Computed values

crystal & symmetry & case & functional & remark & result \\
\hline
trigonal Al3 Ni2 & P-3m1, No. 164 & C_{i} migration, at the energy maximum along the (001) in-plane migration path, 2 Al and 2 Ni around C & DFT (r2SCAN) & rough, from a coarse k-mesh & relaxation volume 6.3 Å³ \\
Nb & Im-3m & Ru on Nb's site & DFT (r2SCAN) & - & relaxation volume (216-site supercell) -5.8 Å³; distance from the defect atom to the nearest Nb atom 2.80 Å; Bader charge of the Ru defect atom -1.48 e \\
monoclinic Hf1 O4 Zr1 & Pc, No. 7 & O vacancy (VO), ordered phase of the alloy, minimum-energy defect configuration at each q & DFT (r2SCAN) & not checked against measurements & relaxation volume (charge +2, Fermi level at the valence band top) 1.2 Å³; relaxation volume (charge +2, Fermi level at the conduction band bottom) 5.3 Å³; slope of the formation energy with tensile biaxial strain in the (001) plane (charge +2, Fermi level at the valence band top) 16 meV/%; slope of the formation energy with tensile strain under uniaxial stress along [100] (charge +2, Fermi level at the valence band top) -14 meV/% \\
L12 Al3Sc & Pm-3m, No. 221 & Ti atom occupying an Al lattice site (TiAl) & DFT (r2SCAN) & not checked against measurements & relaxation volume 6.0 Å³; local moment on the solute 1.3 μB; change in the total moment from the defect 2.1 μB; slope of the formation energy with tensile biaxial strain in the (001) plane (minimum over orientations) -75 meV/%; slope of the formation energy with tensile biaxial strain in the (001) plane (maximum over orientations) -19 meV/%; slope of the formation energy with tensile strain under uniaxial stress along [100] (minimum over orientations) -54 meV/% \\
β-Si3N4 & P63/m, No. 176 & P atom occupying a Si lattice site (PSi), most stable configuration of each charge state & DD-r2SCAN & not checked against measurements & relaxation volume (charge -1, Fermi level at the valence band top) 1.9 Å³; relaxation volume (charge -1, Fermi level at the conduction band bottom) -0.3 Å³; slope of the formation energy with tensile biaxial strain in the (001) plane (charge -1, Fermi level at the valence band top) -167 meV/%; slope of the formation energy with tensile strain under uniaxial stress along [100] (charge -1, Fermi level at the valence band top, minimum over orientations) -80 meV/%; slope of the formation energy with tensile strain under uniaxial stress along [100] (charge -1, Fermi level at the valence band top, maximum over orientations) 4 meV/% \\
monoclinic ZrO2 & P21/c, No. 14 & O vacancy (VO), most stable configuration of each charge state & hybrid DFT (HSE06) & not checked against measurements & relaxation volume (charge +2, Fermi level at the valence band top) 0.7 Å³; relaxation volume (charge +2, Fermi level at the conduction band bottom) -0.4 Å³; slope of the formation energy with tensile biaxial strain in the (001) plane (charge +2, Fermi level at the valence band top) 61 meV/%; slope of the formation energy with tensile strain under uniaxial stress along [100] (charge +2, Fermi level at the valence band top) 43 meV/% \\
cuprite Cu2O & - & H–H defect pair (H_{i}–H_{i}), most stable configuration of each charge state & hybrid DFT (HSE06) & not checked against measurements & relaxation volume (charge 0) 15.9 Å³; slope of the formation energy with tensile biaxial strain in the (001) plane (charge 0, minimum over orientations) -63 meV/%; slope of the formation energy with tensile biaxial strain in the (001) plane (charge 0, maximum over orientations) 21 meV/%; slope of the formation energy with tensile strain under uniaxial stress along [110] (charge 0, minimum over orientations) -52 meV/%; slope of the formation energy with tensile strain under uniaxial stress along [110] (charge 0, maximum over orientations) 24 meV/% \\
wurtzite GaN & P63mc & B on Ga's site, in its lowest form at each charge & hybrid DFT (HSE06) & not checked against measurements & relaxation volume (charge +1, Fermi level at the valence band top) -6.4 Å³; relaxation volume (charge +1, Fermi level at the conduction band bottom) -0.3 Å³; slope of the formation energy with tensile biaxial strain in the (001) plane (charge +1, Fermi level at the valence band top) 217 meV/%; slope of the formation energy with tensile strain under uniaxial stress along [100] (charge +1, Fermi level at the valence band top) 74 meV/% \\
β-Ga2O3 & C2/m, No. 12 & H–vacancy defect pair (H_{i}–V_{Ga}), most stable configuration of each charge state & DFT (r2SCAN) & not checked against measurements & relaxation volume (charge -2, Fermi level at the valence band top) -0.2 Å³; relaxation volume (charge -2, Fermi level at the conduction band bottom) -14.6 Å³; slope of the formation energy with tensile biaxial strain in the (001) plane (charge -2, Fermi level at the valence band top) 148 meV/%; slope of the formation energy with tensile strain under uniaxial stress along [100] (charge -2, Fermi level at the valence band top) -58 meV/% \\
Rh & Fm-3m & off-center O on Rh's site & DFT (r2SCAN) & - & relaxation volume (216-site supercell) 0.5 Å³; distance from the defect atom to the nearest Rh atom 1.97 Å; displacement of the O defect atom from the center of its site 1.05 Å; Bader charge of the O defect atom -0.80 e \\
cubic Ru & Fm-3m, No. 225 & Sb on Ru's site at the intrinsic stacking fault on (111) & r2SCAN (VASP) & - & relaxation volume (far from the fault) 6.6 Å³ \\
α-Al2O3 & R-3c & interstitial Ag, in the lowest form on its migration path & hybrid DFT (HSE06) & a rival form or path lies close; not checked against measurements & relaxation volume (charge +1, Fermi level at the valence band top) 22.5 Å³; relaxation volume (charge +1, Fermi level at the conduction band bottom) 30.7 Å³ \\
HfO2 & Pca21 & Al on Hf's site next to a vacancy of O, in its lowest form at each charge & hybrid DFT (HSE06) & not checked against measurements & relaxation volume (charge 0) -7.0 Å³ \\
fluorite-type CoSi2 & Fm-3m, No. 225 & Rh atom occupying a Co lattice site (RhCo) & DFT (r2SCAN) & not checked against measurements & relaxation volume 6.9 Å³; slope of the formation energy with tensile biaxial strain in the (001) plane -67 meV/%; slope of the formation energy with tensile strain under uniaxial stress along [100] -21 meV/% \\
Mo & Im-3m & Y on Mo's site & DFT (r2SCAN) & - & relaxation volume (216-site supercell) 7.9 Å³; distance from the defect atom to the nearest Mo atom 2.82 Å; Bader charge of the Y defect atom 1.24 e \\
cubic Sc2O3 & Ia-3, No. 206 & N atom occupying an O lattice site (NO), most stable configuration of each charge state & hybrid DFT (HSE06) & not checked against measurements & relaxation volume (charge -1, Fermi level at the valence band top) 3.2 Å³; relaxation volume (charge -1, Fermi level at the conduction band bottom) 1.9 Å³; slope of the formation energy with tensile biaxial strain in the (001) plane (charge -1, Fermi level at the valence band top, minimum over orientations) -46 meV/%; slope of the formation energy with tensile biaxial strain in the (001) plane (charge -1, Fermi level at the valence band top, maximum over orientations) -37 meV/%; slope of the formation energy with tensile strain under uniaxial stress along [110] (charge -1, Fermi level at the valence band top, minimum over orientations) -24 meV/%; slope of the formation energy with tensile strain under uniaxial stress along [110] (charge -1, Fermi level at the valence band top, maximum over orientations) -8 meV/% \\